Simulation summary

* orthorhombic ordered Sn0.75Si0.25O2 (Pmmm, no. 47), -2% biaxial strain in the (010) plane: rigid-ion Morse (force field) V/N 10.8 Å^3/atom
* monoclinic CoNiGeSi (P21, no. 4), +1% uniaxial strain along [010]: PET-MAD-S 1.6 (machine-learned potential) V/N 11.5 Å^3/atom